Calculated properties

We ran DFT (PBE) on the point defect v<sub>Ta</sub><sup>0</sup> in VTaO<sub>4</sub> [Cmmm] (supercell size: 24 atoms) and found that its mean outward shift of the defect site's first shell of neighbours is 0.224 Å and its largest shift of a host atom is 0.315 Å.

When the point defect Zr<sub>Si</sub><sup>0</sup> (site 2 of 2) in ZrSi<sub>5</sub>N<sub>8</sub> [I-4] (supercell size: 28 atoms) is calculated with DFT (PBE), the mean outward shift of the defect site's first shell of neighbours is 0.279 Å and the largest shift of a host atom is 0.293 Å.

We ran DFT (PBE) on the point defect Cd<sub>Te</sub><sup>0</sup> (site 3 of 3) in ordered CdSe<sub>0.4</sub>Te<sub>0.6</sub> [Cm] (supercell size: 30 atoms) and found that its mean outward shift of the defect site's first shell of neighbours is -0.041 Å and its largest shift of a host atom is 0.853 Å.

When a neutral Si vacancy (site 3 of 4) in SnSi4CGe4 [Cm] (30-atom cell) is calculated with DFT (PBEsol), the mean outward shift of the defect site's first shell of neighbours is -0.531 Å and the largest shift of a host atom is 1.826 Å.